formula; space group; case; method; remark; ¹³C isotropic hyperfine parameter a_iso [MHz]; b(¹³C) (where A∥ = a + 2b) [MHz]; local spin population from Voronoi analysis [electrons]
4H-silicon carbide; -; (N_C + S_C) complex, 4H polytype, charge 0, spin 1/2, on the hexagonal site of C and the quasi-cubic site of C, about Cs symmetry, nucleus: C with 4 Si at 1.89 to 1.90 Å, 3.56 Å from the atom with the most spin; DD-PBE0 on HSE06 geometries; probably depends on the cell's size; 31.6; 0.12; 0.006
cubic carbon (C); No. 227; Tc_C, charge +1, spin 1, about Td symmetry, nucleus: C with 4 C at 1.54 Å, 3.57 Å from the atom with the most spin, mean of 6 alike; HSE06; -; 0.13; 0.45; 0.000